Computed values

| Formula | Space group | System | Theory | Result | expt. |
|---|---|---|---|---|---|
| Ti$_5$Mo$_4$Ir | #123 | - | r²SCAN-L | volume 16 Å³ per atom | - |
| Ag$_4$SnBi | #216 | - | WC | volume 21 Å³ per atom | - |
| Mn$_2$Co$_3$Pt$_2$Ni | #119 | - | r2SCAN | density of states within about 0.2 eV of the Fermi level 0.757 states/eV per atom; spin polarisation near the Fermi level -50.78 %; largest spin moment on one atom 3.765 μB | - |
| Na2ScBiSe2S2 | P2/m | +0.5% biaxial strain in the (001) plane | LAK | theoretical smallest direct gap 2.293 eV | - |
| C8H28F6N2O4V2 | P-1 | at 0.5 GPa | PET-OMat-S+D3(BJ) (machine-learned potential) | lowest optical phonon at the zone centre (negative if imaginary) 47.85 cm⁻¹ | - |
| InAl$_2$ | #164 | -3% biaxial strain in the (0001) plane, other dimensions held | r2SCAN | lowest optical phonon at the zone centre (negative if imaginary) 51.75 cm⁻¹ | - |
| zinc-blende BeTe | - | +0.8% biaxial strain in the (111) plane | HSE06 | lattice constant a 5.654 Å; density 5.020 g/cm³; mean distance to the nearest neighbour 2.438 Å; shortest distance from Be to its first shell of neighbours 2.438 Å; longest distance from Be to its first shell of neighbours 2.452 Å; strain normal to the (111) plane -0.301 % | unstrained BeTe (sphalerite, F-43m): a = 5.626 Å (298 K); unstrained BeTe (zincblende, F-43m): density 5.09 g/cm³ (calculated density) |
| Ti3Ru3GeSi2 | P-62m | - | HSE06 | theoretical band gap 0.0 eV | - |
| Ba$_3$Sr$_3$Ir$_3$Al$_2$Ga | #8 | -0.8% uniaxial strain along [010] | MACE-MPA-0 (machine-learned potential) | energy relative to the unstrained cell 0.224 meV/atom; uniaxial stress, positive in tension -0.254 GPa | - |
| Pt$_3$Ni$_4$Cu | #139 | at 15 GPa | rMS-RPBEl | density of states within about 0.2 eV of the Fermi level 1.194 states/eV per atom; spin polarisation near the Fermi level -54.76 %; largest spin moment on one atom 0.705 μB | - |
| BaSBr | #12 | - | TASK | hole mass (harmonic mean over directions) 2.714 m_e | - |
| ordered Cd$_{0.75}$Hg$_{0.25}$S | #160 | +3% biaxial strain in the (11-20) plane | SevenNet-0 (machine-learned potential) | energy relative to the unstrained cell 10.34 meV/atom; mean in-plane stress, positive in tension 2.206 GPa | - |
| AcMnTeO$_6$ | #163 | - | r2SCAN | density 6.590 g/cm³; mean distance to the nearest neighbour 2.006 Å; lattice constant a 5.237 Å; lattice constant c 10.73 Å | - |
| Al$_2$Si$_2$O$_7$ | #14 | - | DD-r²SCANH | theoretical band gap 9.2 eV | - |
| C$_2$N$_2$S$_3$ | #62 | at 2 GPa | HSE06+D3 | longest distance from S to its first shell of neighbours 2.044 Å; change in volume -14.60 % | - |
| V2Ni12Si7 | P-3 | on the lattice of Hf2Ni12Si7 | HSEsol | net moment 0.3 μB per atom | - |